DFT results

Compound; System; Method; Remark; Ligand uptake energy (negative = exothermic) [eV]
a-HfOF2; reaction HfH3* + F* + SiH4(g) → HfH4* + SiH3F(g) at a top Hf atom (originally bonded to 6 F), A = 1.39 nm² per surface cell; HSE06-D3(BJ)//r2SCAN+rVV10; "not checked against measurements; one site of one small amorphous model"; 0.64
clean (110) facet of rutile-structured TiO2; reaction Ti(Me2amd)2* + H(Me2amd)(g) → Ti(Me2amd)3* + H* (on O) (Me2amd = N,N'-dimethylacetamidinate) at a top Ti atom (originally bonded to 5 O), A = 1.15 nm² per surface cell; RPBE//r2SCAN+rVV10; "not checked against measurements; a state may be metastable; crowded by its periodic images; sensitive to the slab's thickness"; 1.34
fluorinated bixbyite In2O3(111) with 3.4 F/nm²; reaction In* + F* + iPrOH(g) → In(OiPr)* + HF(g) at a top In atom (originally bonded to 3 O and 3 F), A = 1.78 nm² per surface cell; rev-vdW-DF2//r2SCAN+rVV10; not checked against measurements; -0.21
CuCl(110); reaction Cu(CH3CN)* + CH3CN(g) → Cu(CH3CN)2* at a top Cu atom (originally bonded to 3 Cl), 1.60 nm² cell; RPBE//r2SCAN+rVV10; "not checked against measurements; the whole slab distorted, so it may not be the real surface"; 0.01